DFT results

## EtSH adsorbed on hydroxylated tetragonal SrTiO3(001), SrO-ended, with 3.3 OH that bridge two Sr and 3.3 lattice OH per nm², molecular adsorption, coverage 0.83 nm⁻²
r2SCAN+rVV10 results
remark: the real surface's reconstruction is left out; the surface is metastable, as it has a lower form; at best metastable, as a reacted form is lower in r2SCAN+rVV10
shortest bond from adsorbate S to surface Sr: 3.15 Å
shortest hydrogen bond (S-H···O, from the adsorbate's H to the acceptor): 1.74 Å
largest change in S-H bond length on adsorption: 0.049 Å